monoclinic FeTaSe3 [P2_1/m, #11] / r2SCAN+rVV10 / maximum magnetic moment on an individual atom 2.71 μB / saturation magnetisation μ_0M_s 0.00 T / absolute value of the spin polarization at EF 0.00 % / lowest energy among non-FM spin configurations, referenced to FM -140 meV per magnetic atom